Calculated properties

Bis(N,N'-diisopropylacetamidinato)cobalt adsorbed on model SiOCH: methylated a-SiO$_{2}$, 2.8 Si-CH$_{3}$ nm⁻², 1.4 OH nm⁻² (1.45 nm² supercell) was studied in r2SCAN+rVV10 (remark: one patch of a glass that a learned potential made; the slab may have a lower form), where its change in the cell's dipole moment on adsorption (positive if its positive end points outward) equals 0.36 e Å, its ZPE correction to the adsorption energy equals 0.05 eV and its ΔS$_{ads}$ (harmonic, 250 °C, 1 bar) equals -236 J/(mol K).